Simulation summary

HfTi2Ga (P4/mmm) / DFT-r2SCAN / average Bader charge of Hf 0.36 e / average Bader charge of Ti 0.61 e / average Bader charge of Ga -1.57 e
LaCu2Sn (P63/mmc) / DFT-r2SCAN / average Bader charge of La 1.47 e / average Bader charge of Cu -0.50 e / average Bader charge of Sn -0.47 e
Au2CaZn4 (P42/mnm) / DFT-r2SCAN / average Bader charge of Ca 1.45 e / average Bader charge of Au -1.18 e / average Bader charge of Zn 0.23 e
B3ClO9Sr5 (C2221) / DFT-r2SCAN / average Bader charge of Sr 1.64 e / average Bader charge of B 2.39 e / average Bader charge of O -1.62 e / average Bader charge of Cl -0.82 e
Y2PdPtGa4 (Amm2) / DFT-r2SCAN / average Bader charge of Y 1.70 e / average Bader charge of Pd -1.20 e / average Bader charge of Pt -1.65 e / average Bader charge of Ga -0.14 e
Sc2Ga2Al (P4/mbm) / DFT-r2SCAN / average Bader charge of Sc 1.48 e / average Bader charge of Ga -1.75 e / average Bader charge of Al 0.54 e
GaNbRh (P63/mmc) / DFT-r2SCAN / average Bader charge of Nb 0.98 e / average Bader charge of Rh -1.02 e / average Bader charge of Ga 0.04 e
Ca8In2Pt (C2/m) / DFT-r2SCAN / average Bader charge of Ca 1.20 e / average Bader charge of Pt -3.58 e / average Bader charge of In -3.00 e
HfPd6Ga (P4/mmm) / DFT-r2SCAN / average Bader charge of Hf 1.86 e / average Bader charge of Pd -0.42 e / average Bader charge of Ga 0.66 e
type-I clathrate silicon (Pm-3n) / DFT-r2SCAN / average Bader charge of Si 0.00 e
CsAgAlF6 (Pnma) / DFT-r2SCAN / average Bader charge of Cs 0.95 e / average Bader charge of Ag 1.31 e / average Bader charge of Al 2.64 e / average Bader charge of F -0.82 e
CuSn (Cmcm) / DFT-r2SCAN / average Bader charge of Cu -0.25 e / average Bader charge of Sn 0.25 e
yttrium platinum borocarbide (YPt2B2C) (I4/mmm) / DFT-r2SCAN / average Bader charge of Y 1.93 e / average Bader charge of Pt -0.67 e / average Bader charge of B 0.99 e / average Bader charge of C -2.58 e
CaGa6Mg6 (Immm) / DFT-r2SCAN / average Bader charge of Ca 1.31 e / average Bader charge of Mg 1.37 e / average Bader charge of Ga -1.49 e
Co3La2Ni (R-3m) / DFT-r2SCAN / average Bader charge of La 1.08 e / average Bader charge of Co -0.49 e / average Bader charge of Ni -0.69 e
BiFePd6 (Fm-3m) / DFT-r2SCAN / average Bader charge of Fe 0.79 e / average Bader charge of Pd -0.26 e / average Bader charge of Bi 0.79 e
CuPdRhSb (F-43m) / DFT-r2SCAN / average Bader charge of Rh -0.46 e / average Bader charge of Pd -0.35 e / average Bader charge of Cu 0.26 e / average Bader charge of Sb 0.56 e
CuGa3Sc3 (C2/m) / DFT-r2SCAN / average Bader charge of Sc 1.52 e / average Bader charge of Cu -0.85 e / average Bader charge of Ga -1.24 e
Y3Cu2Ag3 (P-62m) / DFT-r2SCAN / average Bader charge of Y 1.65 e / average Bader charge of Cu -1.15 e / average Bader charge of Ag -0.88 e
Co4ScSn (F-43m) / DFT-r2SCAN / average Bader charge of Sc 1.52 e / average Bader charge of Co -0.35 e / average Bader charge of Sn -0.13 e
Cr4Si5Zr2 (Ibam) / DFT-r2SCAN / average Bader charge of Zr 1.41 e / average Bader charge of Cr 0.48 e / average Bader charge of Si -0.95 e
Fe3N8W4 (C2/m) / DFT-r2SCAN / average Bader charge of Fe 1.37 e / average Bader charge of W 1.90 e / average Bader charge of N -1.46 e
Pb2CoWO6 (C2/m) / r²SCAN+U / average Bader charge of Pb 1.47 e / average Bader charge of Co 1.46 e / average Bader charge of W 3.15 e / average Bader charge of O -1.26 e
Br4CuLa (C2/c) / r²SCAN+rVV10 / average Bader charge of La 2.00 e / average Bader charge of Cu 0.53 e / average Bader charge of Br -0.63 e